Compound, System, Method, Remark, Piezoelectric constant e33 [C/m²], Piezoelectric constant e31 [C/m²], Piezoelectric constant e32 [C/m²], Piezoelectric constant e15 [C/m²], Piezoelectric constant e24 [C/m²]
ZrO2 in the polar orthorhombic Pca2_1 phase, "(111) layer strained biaxially by -3%, no domain walls, long axis as 1 and polarization direction as 3, fluorite taken as the nonpolar reference", r²SCAN+rVV10, not checked against measurements, -2.74, -1.20, -2.33, -0.14, 0.78